OH-terminated amorphous HfO2 (6.7 OH nm⁻²), Cl atom (in Cl4Ta; bonded to Ta, and to Hf of the surface) of the adsorbed product of the step O-H* + TaCl5 → O-TaCl4* + HCl, adsorption density 0.84 nm⁻² by r2SCAN ΔSCF on r2SCAN+rVV10 geometries (remark: not checked against measurements; one small patch, and a learned potential made the glass; the product may have lower forms) => core-level Cl 2p3/2 binding-energy shift (relative to Cl bonded to Ta in gaseous TaCl5, a mean over 5 such atoms) -2.61 eV, initial-state part of the Cl 2p3/2 shift (relative to Cl bonded to Ta in gaseous TaCl5, a mean over 5 such atoms) -1.66 eV, final-state (screening) part of the Cl 2p3/2 shift (relative to Cl bonded to Ta in gaseous TaCl5, a mean over 5 such atoms) -0.95 eV
hydroxylated m-ZrO2(-111) slab with 4.5 bridge-bonded OH per nm² of surface, Cl atom (in Cl4Ta; bonded to Ta, and to Zr of the surface; accepting an H bond from O; Cl-Ta 2.63 Å, Cl-surface Zr 2.75 Å) of the adsorbed product of the step O-H* + TaCl5 → O-TaCl4* + HCl, adsorption density 0.75 nm⁻² by HSE06 ΔSCF on r2SCAN+rVV10 geometries (remark: not checked against measurements; the product may have lower forms) => core-level Cl 2p3/2 binding-energy shift (relative to Cl bonded to Ta in gaseous TaCl5, a mean over 5 such atoms) -2.86 eV
clean β-Si3N4(0001) slab, Cl atom (bonded to Si of the surface) of reacted SiHCl3 (split into Cl2HSi (on N and Si) and Cl (on Si)), adsorption density 0.67 nm⁻² by r2SCAN ΔSCF on r2SCAN+rVV10 geometries (remark: not checked against measurements; the surface is metastable, as it has a lower form; other products may be lower) => core-level Cl 2p3/2 binding-energy shift (relative to Cl bonded to Si in gaseous SiHCl3) -1.55 eV, initial-state part of the Cl 2p3/2 shift (relative to Cl bonded to Si in gaseous SiHCl3) -0.22 eV, final-state (screening) part of the Cl 2p3/2 shift (relative to Cl bonded to Si in gaseous SiHCl3) -1.33 eV
bare β-Ga2O3(010), Cl atom (bonded to Hf; Cl-Hf 2.36 Å) of intact adsorbed HfCl4, coverage 0.73 per nm² by PBEsol ΔSCF on r2SCAN+rVV10 geometries (remark: not checked against measurements; the surface is metastable, as it has a lower form; at best metastable, as a reacted form is lower; a bond of the surface opens) => core-level Cl 2p3/2 binding-energy shift (relative to Cl bonded to Hf in gaseous HfCl4) -2.01 eV